Computed values

Formula & Space group & System & Theory & Density of states within about 0.2 eV of the Fermi energy [states/eV per atom] & Elastic strain energy [meV atom⁻¹] & Uniaxial normal stress (compression negative) [GPa] \\
\hline
rhombohedral Ni$_3$Mn$_3$Fe & R3m & uniaxial ε_[0001] = +1.6%, ε$_⊥$ = 0 & r2SCAN meta-GGA & 1.501 & 4.078 & 7.653 \\